First-principles data

Calculations on a substitutional Li impurity at the Sr site in SrY2Si3O10 in P-1 with DD-RSH-CAM (remark: further charges may be stable) yield a transition level above valence band (0/-1) of 2.67 eV and a transition level below conduction band (0/-1) of 6.18 eV.

With DFT-HSE06, we obtain for the O–Nb complex (O_i–Nb_Zr) in baddeleyite (zirconia) (remark: Nb_Zr–O_i(+1) is lower with its parts further apart) a transition level above valence band (+2/+1) of 1.01 eV, a transition level below conduction band (+2/+1) of 4.20 eV, a transition level above valence band (+1/-1) of 2.13 eV and a transition level below conduction band (+1/-1) of 3.08 eV.

Calculations on interstitial H in Hf3ZrO8 in P-1 with DD-RSH-CAM yield a transition level above valence band (+1/-1) of 4.71 eV and a transition level below conduction band (+1/-1) of 1.86 eV.

With DFT-HSE06, we obtain for the Hf self-interstitial in Sr2Hf3O8 in C2/m a transition level above valence band (+4/+3) of 4.13 eV, a transition level below conduction band (+4/+3) of 1.82 eV, a transition level above valence band (+1/0) of 5.18 eV, a transition level below conduction band (+1/0) of 0.77 eV, a transition level above valence band (0/-1) of 5.27 eV and a transition level below conduction band (0/-1) of 0.68 eV.